Calculated properties

ScCo2Ni4 (space group I4/mmm)
functional: r2SCAN
V/N: 12.1 Å^3/atom